{"formula": "monoclinic As2Se3", "sg": "P21/c", "case": "B on Se's site, on the 4e site with 2 As neighbours at a mean 2.41 Å", "xc": "DD-RSH-CAM", "nearest-neighbour distance dNN of B (neighbour: Se), charge +1 [Å]": 2.02, "off-centre displacement of the B atom at charge +1 [Å]": 1.84, "nearest-neighbour distance dNN of B (neighbour: Se), charge -1 [Å]": 2.01, "off-centre displacement of the B atom at charge -1 [Å]": 2.02}